DFT results

DFT (r2SCAN) run on Hf4InGaN2 (space group P-6m2, #187), B at the N position (B(N)), 1-in-8 replacement finished: density of states within about 0.4 eV of the Fermi energy = 0.315 states/eV per atom
r²SCAN+SOC run on Hf3AlN (space group Cmcm, #63), Se at the N position (Se(N)), 1-in-6 replacement (remark: doubtful: it includes the strain energy of another functional's geometry) finished: substitution energy E_sub = 3.18 eV
DFT (PBEsol) run on Hf3TaNi2 (space group Fmm2, #42) finished: average volume per atom = 16.6 Å³/atom
HISS+SOC run on YScTe3 (space group P21/m) finished: calculated smallest valence-to-conduction band gap at the same k-point = 1.167 eV, hole conductivity effective mass (directional harmonic mean) = 0.292 m₀